Simulation summary

Crystal	Space group	Case	Functional	Result
(001) Ca₃Ga₄ surface	#71	Ca termination above Ga	r²SCAN	surface relaxation Δz of the outer Ca atoms (relative to the slab center, outward positive) 0.00 Å
(101) MgZrNi₂Bi₂ surface	#122	half a layer of Ni termination above MgBi, from the bulk band edges	HSE06	IP 3.9 eV